Calculated properties

mBEEF predicts that a phosphorus dopant on a selenium site (site 5 of 5) in Ge5SSe5Sn (Pm, No. 6) (substitution level 1/10) (remark: doubtful: it includes the strain energy of another functional's geometry) has a substitution energy of 0.84 eV.